compound & space group & case & method & formation enthalpy [eV per atom] \\
\hline
V2GaSi3 & Fdd2 & - & r2SCAN meta-GGA & -0.12 \\
ordered GeS$_{1.5}$Se$_{0.5}$ & - & 2D form & PET-OMat-S (machine-learned potential) & -0.18 \\